crystal, space group, functional, computed widest gap near the Fermi level [eV], computed gap between filled and empty levels [eV]
AlGa3InAs5, No. 1, DFT-HSE06, 1.018, 1.018